DFT results

* BaAl2HfO6 [I-42m]: PBEsol atomic volume 10.7 Å3/atom
* CuNb [P-6m2, #187]: MACE-MPA-0 (machine-learned potential) (remark: without LO-TO splitting) ω_max(Γ) 193 cm^-1
* Al2B3N3P2 [Cm, #8], at 20 GPa: r²SCAN (remark: doubtful) harmonic mean of the directional hole effective masses 0.430 m0
* NiVHfSi2 [I-4m2, #119]: SevenNet-l3i5 (machine-learned potential) arithmetic mean of the Voigt and Reuss shear moduli 53.35 GPa, Hill-averaged Young's modulus 144.8 GPa, single-crystal elastic constant C11 188.9 GPa, single-crystal elastic constant C12 157.1 GPa, single-crystal elastic constant C13 133.9 GPa, single-crystal elastic constant C33 307.6 GPa
* TaScSr2O6 [C2/c, #15], +1.5% biaxial strain in the (001) plane, other dimensions held: PBEsol energy relative to the unstrained structure 6.714 meV atom⁻¹, mean in-plane stress (negative in compression) 5.434 GPa
* ordered WS0.75Se1.25 [P3m1, #156], -2% biaxial strain in the (0001) plane: PET-OMat-S+D3(BJ) (machine-learned potential) energy relative to the unstrained structure 11.86 meV atom⁻¹, mean in-plane stress (negative in compression) -5.138 GPa
* CuPb2TeO6 [I4/m, #87]: PBE+U me* 1.61 m0
* MnCuRbS2 [I-4m2, #119], -0.5% biaxial strain in the (100) plane: PBEsol magnetization M 0.00 μB per atom
* fluorite calcium fluoride, +6.75% shear strain between [001] and [110]: SevenNet-l3i5 (machine-learned potential) energy relative to the unstrained structure 5.620 meV atom⁻¹, shearing stress (τ) 1.906 GPa
* InAlPSb [Pmm2], +2% biaxial strain in the (001) plane: r²SCAN atomic volume 27.8 Å3/atom
* ZrSi2 [Fddd]: PBEsol (remark: doubtful: it includes the strain energy of another functional's geometry) ΔE relative to Cmcm 91.99 meV atom⁻¹
* FeCo [Pm-3m, #221]: PBE DOS within ~0.2 eV of EF 0.719 states/eV per atom, electron spin polarization in an energy window around EF -62.41 %, largest local spin magnetic moment μ_spin 2.749 μ_B; vs measured: ordered moment = 2.9 μB (for Fe)
* MoW2O9 [Cmmm, #65], -1% uniaxial strain along [010]: PBEsol (remark: doubtful: the gap is so narrow that the bands may be inverted) harmonic mean of the directional hole effective masses 1.869 m0
* ZrTe2, sheet, +6% biaxial strain in its plane: r²SCAN computed direct band gap 0.733 eV
* PtCo4Fe3 [Cmmm, #65], -1.2% uniaxial strain along [001]: PBEsol lattice parameter a 6.183 angstrom, b lattice parameter 7.799 angstrom, length of lattice vector c 3.841 angstrom, theoretical density 10.73 g/cm3, average distance from each atom to its closest neighbor 2.429 angstrom, shortest Pt–X distance (X in the first shell) 2.488 angstrom
* B20 cobalt monogermanide [P2_13, #198]: LDA theoretical density 9.429 g/cm3, average distance from each atom to its closest neighbor 2.340 angstrom, lattice parameter a 4.525 angstrom, shortest interatomic distance involving Co 2.340 angstrom; vs measured: a = 4.637 Å (FeSi type (B20)); CoGe (Ni3Sn4 type, C2/m): density = 8.24 g/cm³ (pycnometric)
* ZnAuCu [Imma]: PET-MAD-S 1.6 (machine-learned potential) lowest q = 0 optical phonon frequency ν_opt (minus sign if imaginary) -60.84 cm^-1
* ordered PbS0.25Se0.75 [Imma, #74]: SevenNet-l3i5 (machine-learned potential) ΔHf -0.56 eV atom⁻¹
* SnHg5 [R32, #155]: PBE+D3(BJ) (remark: doubtful: it includes the strain energy of another functional's geometry) ΔHf 0.03 eV atom⁻¹
* ordered Sn0.25Si0.25Ge0.5 [P-4m2, #115]: PET-OMat-S (machine-learned potential) (remark: without LO-TO splitting) ω_max(Γ) 349 cm^-1
* In2GaAlN4 [I-4], +3% shear strain between [100] and [001]: PBE+D3(BJ) energy relative to the unstrained structure 4.287 meV atom⁻¹, shearing stress (τ) 3.446 GPa
* ordered Ge0.5Sn0.5O2 [P2_1/c, #14]: r²SCAN computed energy gap 1.92 eV
* GaZnNi2 [Pmm2, #25], -0.75% uniaxial strain along [001]: PBE lattice parameter a 2.810 angstrom, b lattice parameter 6.070 angstrom, length of lattice vector c 8.636 angstrom, theoretical density 8.538 g/cm3, average distance from each atom to its closest neighbor 2.500 angstrom, shortest Ga–X distance (X in the first shell) 2.476 angstrom
* ordered Cd0.5Hg0.5Se0.25S0.25Te0.5 [Pmm2, #25], -1.5% biaxial strain in the (010) plane: PBEsol longest Se–neighbour distance in the first coordination sphere 2.694 angstrom, out-of-plane strain normal to (010) 1.503 %